DFT results

- HfGeCSi (P3m1): DFT-PBEsol mass per unit volume 6.833 g/cm³, mean distance to the closest neighbouring atom 2.084 Å, unit-cell edge length a 3.773 Å, unit cell dimension c 5.742 Å, avg. NN distance at the Hf site (3 neighbors) 2.180 Å
- Sc2SnO5 (Pnma): DFT-PBEsol mass per unit volume 4.035 g/cm³, mean distance to the closest neighbouring atom 1.959 Å, unit-cell edge length a 8.552 Å, b-axis lattice constant 6.734 Å, unit cell dimension c 8.251 Å, d_avg (Sc site to first-shell neighbours) 2.057 Å
- ordered Hf0.5Zr0.5Se2 (Cmmm): DFT-PBEsol mass per unit volume 6.335 g/cm³, mean distance to the closest neighbouring atom 2.614 Å, unit-cell edge length a 9.018 Å, b-axis lattice constant 9.026 Å, unit cell dimension c 3.771 Å, minimum nearest-neighbour distance for Zr 2.625 Å
- TlAlPAs (P3m1): DFT-PBEsol mass per unit volume 5.650 g/cm³, mean distance to the closest neighbouring atom 2.491 Å, unit-cell edge length a 4.099 Å, unit cell dimension c 6.811 Å, avg. NN distance at the Tl site (4 neighbors) 2.606 Å
- ordered Mg0.5Zn0.5S (P-4m2): DFT-PBEsol mass per unit volume 3.062 g/cm³, mean distance to the closest neighbouring atom 2.362 Å, unit-cell edge length a 3.884 Å, unit cell dimension c 5.531 Å, avg. NN distance at the S site (4 neighbors) 2.385 Å
- BaSrHfNbO6 (F-43m): DFT-PBE mass per unit volume 6.950 g/cm³, mean distance to the closest neighbouring atom 2.220 Å, unit-cell edge length a 8.272 Å, avg. NN distance at the Nb site (6 neighbors) 2.036 Å
- 4H-CdTe: DFT-PBEsol mass per unit volume 5.822 g/cm³, mean distance to the closest neighbouring atom 2.811 Å, unit-cell edge length a 4.589 Å, unit cell dimension c 15.01 Å, avg. NN distance at the Cd site (4 neighbors) 2.812 Å [experiment: CdTe (cubic, F-43m): density = 5.85 g/cm³]
- GeSe (P63/mmc): rev-vdW-DF2 mass per unit volume 5.501 g/cm³, mean distance to the closest neighbouring atom 2.844 Å, unit-cell edge length a 3.904 Å, unit cell dimension c 6.934 Å, minimum nearest-neighbour distance for Ge 2.844 Å [experiment: GeSe (orthorhombic, Pnma): density = 5.6 g/cm³ (298 K)]
- cubic double perovskite Ba2ZnWO6, +1.2% uniaxial strain along [110]: DFT-PBEsol mass per unit volume 7.740 g/cm³, mean distance to the closest neighbouring atom 2.132 Å, distance from oxygen to the closest atom in its first coordination shell 1.929 Å, longest O–neighbour distance in the first coordination sphere 2.136 Å, mean strain normal to the load axis -0.348 %
- alpha-Ca: DFT-PBEsol mass per unit volume 1.639 g/cm³, mean distance to the closest neighbouring atom 3.858 Å, unit-cell edge length a 5.456 Å, avg. NN distance at the Ca site (12 neighbors) 3.858 Å [experiment: density = 1550 kg/m³ (α fcc, 298 K), a = 5.588 Å (fcc)]
- WGePbO6 (P2): DFT-PBEsol mass per unit volume 4.990 g/cm³, mean distance to the closest neighbouring atom 1.796 Å, unit-cell edge length a 5.851 Å, b-axis lattice constant 5.527 Å, unit cell dimension c 5.946 Å, lattice parameter β (conventional cell) 104.4 deg
- Ba2AsSbS6 (Fm-3m): DFT (LDA) mass per unit volume 4.704 g/cm³, mean distance to the closest neighbouring atom 2.621 Å, unit-cell edge length a 9.786 Å, avg. NN distance at the As site (6 neighbors) 2.400 Å
- CaGe2 (P-3m1): DFT-PBEsol mass per unit volume 4.564 g/cm³, mean distance to the closest neighbouring atom 2.688 Å, unit-cell edge length a 4.014 Å, unit cell dimension c 4.833 Å, minimum nearest-neighbour distance for Ca 3.001 Å
- AuZn2SbO4 (P2/m): DFT-PBEsol mass per unit volume 7.747 g/cm³, mean distance to the closest neighbouring atom 2.054 Å, unit-cell edge length a 4.411 Å, b-axis lattice constant 5.637 Å, unit cell dimension c 4.441 Å, lattice parameter β (conventional cell) 94.74 deg
- HgZnTe2 (R-3m): DFT-r2SCAN mass per unit volume 8.346 g/cm³, mean distance to the closest neighbouring atom 2.913 Å, unit-cell edge length a 4.170 Å, avg. NN distance at the Hg site (6 neighbors) 3.062 Å
- NaPt2S3 (R-3m): DFT-r2SCAN mass per unit volume 6.856 g/cm³, mean distance to the closest neighbouring atom 2.456 Å, unit-cell edge length a 7.069 Å, unit cell dimension c 17.10 Å, avg. NN distance at the Na site (6 neighbors) 3.060 Å